First-principles data

## trigonal CoMn2O6 (space group P-31m, trigonal)
r²SCAN+D3(BJ) results
formation energy from the elements: -1.64 eV atom⁻¹